PdCuZnAl, (110) film, about 11 Å thick, with Ga for the outermost Al by HSE06 -> calculated band gap 0.00 eV
monoclinic Ti$_2$Sn$_3$Se$_{10}$ (C2/m, No. 12), two-dimensional (2D) nanosheet, 2 ML by LDA -> calculated band gap 0.00 eV
tetragonal TiPd (P4/mmm, No. 123) by r2SCAN -> calculated band gap 0.00 eV
monoclinic ScPb$_2$ (P2$_1$/m, No. 11) by r2SCAN -> calculated band gap 0.00 eV
tetragonal Ti$_4$Fe(100) slab (I4/m, No. 87), 14.1 Å thick film by HISS -> calculated band gap 0.00 eV
orthorhombic Ni$_2$AgCu$_5$ (Pmm2, No. 25) by GAM -> calculated band gap 0.00 eV
orthorhombic Nb$_8$Fe(001) slab (Fmmm, No. 69), 6.8 Å thick film by N12 -> calculated band gap 0.00 eV
orthorhombic ScHf$_2$NiCu$_2$Al$_3$(010) slab (Amm2, No. 38), 22.3 Å thick film by SOGGA -> calculated band gap 0.00 eV
rhombohedral Ru$_2$CoNi (R$\bar{3}$m, No. 166) by HSE06 -> calculated band gap 0.00 eV
hexagonal LaRhGe(11$\bar{2}$0) slab (P6$_3$/mmc, No. 194), 4.2 Å thick film by r2SCAN -> calculated band gap 0.00 eV
monoclinic AuAgPd$_2$In$_2$ (Cm, No. 8) by r2SCAN -> calculated band gap 0.00 eV
rhombohedral Mg$_3$Ni$_2$In$_2$(11$\bar{2}$0) slab (R$\bar{3}$m, No. 166), 11.2 Å thick film by HSE06 -> calculated band gap 0.00 eV
hexagonal Ta$_2$Co$_3$Si(10$\bar{1}$0) slab (P6$_3$/mmc, No. 194), 4.2 Å thick film by PBEsol -> calculated band gap 0.00 eV
orthorhombic Ba$_3$Al$_2$Sn$_2$(100) slab (Immm, No. 71), 11.4 Å thick film by HSE06 -> calculated band gap 0.00 eV
CsMgBr3 (P63/mmc), (10-10) surface, 19.6 Å film by HSE06 -> calculated band gap 5.34 eV
orthorhombic SrNi$_2$Ga$_2$(010) slab (Fddd, No. 70), 7.8 Å thick film by HSE06 -> calculated band gap 0.00 eV
Zr2Rh2In (P4/mbm), (100) surface, 7.5 Å film by r2SCAN -> calculated band gap 0.00 eV
LiYS2 (I41/amd), (100) surface, 10.8 Å film by EV93 -> calculated band gap 2.49 eV
triclinic PtSCl$_2$ (P$\bar{1}$, No. 2) by DD-RSH-CAM -> calculated band gap 3.50 eV
tetragonal Sc$_5$RhGa$_4$ (P4/mmm, No. 123) by GAM -> calculated band gap 0.00 eV
iridium monoboride, (11$\bar{2}$0) slab, ~14 Å thick, outermost Ir replaced by Ru by HISS -> calculated band gap 0.00 eV
rhombohedral AuIn$_2$Sn$_2$Sb(11$\bar{2}$0) slab (R$\bar{3}$m, No. 166), 8.1 Å thick film by HSE06 -> calculated band gap 0.00 eV
monoclinic Fe$_8$Al$_2$Si(001) slab (C2/m, No. 12), 15.8 Å thick film by r2SCAN -> calculated band gap 0.00 eV
orthorhombic Ra$_2$PdO$_3$(010) slab (Immm, No. 71), 8.2 Å thick film by HSE06 -> calculated band gap 1.67 eV
orthorhombic BaSrSi$_3$ (Amm2, No. 38) by HSE12s -> calculated band gap 0.00 eV
tetragonal Rb$_2$HgO$_2$(110) slab (I4/mmm, No. 139), 8.7 Å thick film by HSE06 -> calculated band gap 3.49 eV
tetragonal AgTaN$_2$ (I$\bar{4}$2d, No. 122) by PBEsol -> calculated band gap 0.96 eV
MnP-type tungsten phosphide(110) slab (Pnma, No. 62), 4.2 Å thick film by PBEsol -> calculated band gap 0.00 eV [measured: bulk WP (B31, Pnma): band gap = 0 eV (a metal, no gap)]
tetragonal RbCl$_2$ (I4/mmm, No. 139) by HISS -> calculated band gap 4.89 eV
rhombohedral Cs$_3$SbTe$_3$ (R3m, No. 160) by B3LYP -> calculated band gap 2.42 eV
orthorhombic titanium monosilicide(010) slab (Cmcm, No. 63), 4.7 Å thick film by HSE06 -> calculated band gap 0.00 eV [measured: bulk TiSi (Pnma): band gap = 0 eV (metallic, no gap)]
SrCu, (11$\bar{2}$0) slab, ~8 Å thick, outermost Cu replaced by Ag by HSEsol -> calculated band gap 0.00 eV